compound & space group & system & method & remark & result \\
\hline
NbIr & - & (101) slab, t ≈ 9 Å, outermost Nb atoms replaced with Ta & r²SCAN & - & work function 4.76 eV \\
Ir$_{4}$Zn$_{5}$ & I4/mmm & (1 1 0) face, d$_{slab}$ = 5.6 Å & HSEsol & doubtful: it includes the strain energy of another functional's geometry & surface energy 2.74 J/m² \\